We ran r²SCAN on cubic AgGaCr4Se8 in No. 216 (at 600 K) and found that its cubic forces at classical thermal displacements percent of harmonic is 24, its four phonon percent of heat carrying phonons scattering is 12 and its tunnelling percent of conductivity is 9. We ran PBEsol+U on tetragonal Mg7NiO8 in No. 123 (remark: without LO-TO splitting) and found that its highest zone-center phonon is 605 cm-1. We ran HSE06 with spin–orbit coupling on hexagonal In2TeSe in No. 187 and found that its undoped conductivity over relaxation time (300 K) is 1e-05 ×10¹⁸ per Ω m s, its undoped conductivity over relaxation time (600 K) is 0.0081 ×10¹⁸ per Ω m s and its undoped conductivity over relaxation time (900 K) is 0.094 ×10¹⁸ per Ω m s. When Ba3HfSn2O9 in P-3m1 (at 600 K) is calculated with r²SCAN, the lattice thermal conductivity (a) is 3.7 W/(m K), the lattice thermal conductivity (b) is 3.7 W/(m K) and the lattice thermal conductivity (c) is 3.6 W/(m K). We ran r2SCAN+U on orthorhombic Mg14ZnNiO16 in No. 47 and found that its rms displacement at 298 K (Ni, a) is 0.058 Å, its rms displacement at 298 K (Ni, b) is 0.059 Å, its rms displacement at 298 K (Ni, c) is 0.057 Å, its rms displacement at 298 K (O, a) is 0.063 Å, its rms displacement at 298 K (O, b) is 0.063 Å and its rms displacement at 298 K (O, c) is 0.063 Å. When λ-praseodymium borate is calculated with r²SCAN (remark: without LO-TO splitting), the highest zone-center phonon is 1394 cm-1. We ran r²SCAN on hexagonal Cs3B6H12Se4Br in No. 186 and found that its elastic constant (C11) is 22.0 GPa, its elastic constant (C12) is 6.3 GPa, its elastic constant (C13) is 7.5 GPa, its elastic constant (C33) is 26.6 GPa and its elastic constant (C44) is 7.8 GPa. When monoclinic Ti3SnO8 in No. 3 is calculated with r²SCAN (remark: signs depend on the cell's orientation), the piezoelectric stress coefficient (e14) is -0.51 C/m², the piezoelectric stress coefficient (e16) is 1.92 C/m², the piezoelectric stress coefficient (e21) is 0.47 C/m², the piezoelectric stress coefficient (e22) is 1.12 C/m², the piezoelectric stress coefficient (e23) is 0.74 C/m² and the piezoelectric stress coefficient (e25) is 0.01 C/m². We ran r2SCAN with spin–orbit coupling on hole carriers in monoclinic Ba5TeS4 in No. 12 and found that its Seebeck coefficient at 900 K (doping 1e+18 per cm³) is 675 μV/K, its Seebeck coefficient at 900 K (doping 1e+19 per cm³) is 477 μV/K, its Seebeck coefficient at 900 K (doping 1e+20 per cm³) is 281 μV/K and its Seebeck coefficient at 900 K (doping 1e+21 per cm³) is 99 μV/K. We ran r²SCAN on hexagonal SrGdSi4N7 in No. 186 and found that its volume is 12.0 Å³/atom. We ran r²SCAN on trigonal SrAgRhF6 in No. 149 and found that its powder d is 0.90 pm/V, its largest d with pump and harmonic polarised alike is 1.30 pm/V and its Miller ratio is 0.246 pm/V. We ran r²SCAN on orthorhombic magnesium tin nitride and found that its rms displacement at 298 K (Mg, a) is 0.073 Å, its rms displacement at 298 K (Mg, b) is 0.072 Å, its rms displacement at 298 K (Mg, c) is 0.077 Å, its rms displacement at 298 K (Sn, a) is 0.061 Å, its rms displacement at 298 K (Sn, b) is 0.063 Å and its rms displacement at 298 K (Sn, c) is 0.065 Å.